Computed values

At the optB86b-vdW level, a (110)-oriented MgRuNiAl surface in F$\bar{4}$3m, #216 (12.6 Å thick film) (remark: doubtful: it includes the strain energy of another functional's geometry) shows a γ$_{surf}$ of 2.1 J/m^2.
According to r2SCAN+SOC, a neutral Ge vacancy in PdNi3GeSi3 in Pm (32-atom cell) has a near-Fermi-level density of states (DOS, window half-width ≈ 0.4 eV) of 0.289 states/eV per atom.
At the BLYP level, a (100)-oriented Zn$_2$Ga$_2$Al$_3$ surface in C2/m, #12 (5.7 Å thick film) (remark: doubtful) shows a near-Fermi-level density of states (DOS, window half-width ≈ 0.2 eV) of 0.309 states/eV per atom.
At the HISS level, cadmium carbodiimide in R$\bar{3}$m, #166 shows a calculated largest E$_g$ near the Fermi energy of 4.256 eV and a calculated E$_{gap}$ (HOMO-LUMO) of 4.256 eV.
According to PBEsol, Ru$_2$Ge$_3$ in P$\bar{4}$c2, #116 has a formation energy per atom of -0.4 eV/atom.
According to PBEsol, Mn$_2$CoPd$_3$Ni$_9$ in Cm, #8 has a D$_{calc}$ of 9.690 g/cm3, an average nearest-neighbor distance ⟨d$_{NN}$⟩ of 2.471 angstrom, a lattice parameter along the a axis of 4.431 angstrom, a unit-cell edge length b of 7.677 angstrom, a c-axis lattice parameter of 10.35 angstrom and a β (conventional cell) of 98.23 degrees.
According to optB88-vdW, a neutral sulfur monovacancy (site 4 of 4) in TaMoS$_4$ in P1, #1 (simulation box of 36 atoms) has a near-Fermi-level density of states (DOS, window half-width ≈ 0.4 eV) of 0.394 states/eV per atom.
At the HSE06 level, Na$_2$PdH$_6$ in Fm$\bar{3}$m, #225 shows a calculated band-gap energy of 3.9 eV.
According to vdW-DF3-opt2, a neutral nitrogen monovacancy (next to 2 Hf and 4 Ti) in HfTi$_3$C$_2$N$_2$ in P4/mmm, #123 (simulation box of 32 atoms) has a near-Fermi-level density of states (DOS, window half-width ≈ 0.4 eV) of 0.312 states/eV per atom.
According to HSE06, an indium dopant on a zirconium site (6-fold site) in hexagonal zirconium(II) oxide (1 in every 18 substituted) has a near-Fermi-level density of states (DOS, window half-width ≈ 0.4 eV) of 0.146 states/eV per atom.
According to r2SCAN+SOC, a (110)-oriented La$_4$CuZn surface in P4/mmm, #123 (5.2 Å thick film) (remark: doubtful: it includes the strain energy of another functional's geometry) has a γ$_{surf}$ of 0.8 J/m^2.
According to vdW-DF, a neutral Ti vacancy in ZrTiTe4 in P2/m (48-atom cell, from the pure elements) (remark: doubtful: it includes the strain energy of another functional's geometry) has a defect formation energy of 3.2 eV.
At the HSE06 level, a neutral aluminum-on-copper antisite defect (site 3 of 3) in Ti$_5$Cu$_3$Al$_2$ in P3m1, #156 (simulation box of 40 atoms) shows a near-Fermi-level density of states (DOS, window half-width ≈ 0.4 eV) of 0.533 states/eV per atom.
According to PBEsol, a (11$\bar{2}$0)-oriented yttrium hypocarbide surface in P$\bar{3}$m1, #164 (3.5 Å thick film) has a calculated band-gap energy of 0.0 eV. Experimentally, bulk Y2C (R-3m) has a band gap of 0 eV (metallic, no gap).
According to r2SCAN+rVV10, a neutral nickel monovacancy in TiNiGe in P4/nmm, #129 (24-atom simulation cell, with respect to the elemental phases) has a defect formation energy of 1.4 eV.
According to PBEsol, the neutral manganese self-interstitial in Cs$_2$MnCl$_6$ in Fm$\bar{3}$m, #225 (simulation box of 36 atoms) has a total spin moment m$_s$ of the cell of 19 μB and a largest on-site spin moment of 3.975 μB.